First-principles data

crystal; symmetry; system; method; electronic density of states near the Fermi level (within about 0.4 eV) [states/eV per atom]
ordered TiTaGe₀.₅Si₀.₅; P4mm, #99; neutral interstitial Kr atom, supercell size: 24 atoms; OFR2; 0.563
Cu₄Pd₇Ti; P-3m1, #164; In substituting for Pd (next to 4 Cu, 7 Pd and 3 Ti), 14.3% In substitution; HSE06; 0.349
Al₆Fe; Cmcm, #63; Hf substituting for Al (site 2 of 3), 1 of 24 replaced; r2SCAN; 0.334
Ba₂Ga₄PdPt₃; C222, #21; Li substituting for Ga (site 2 of 3), 1 of 12 replaced; HSE06; 0.414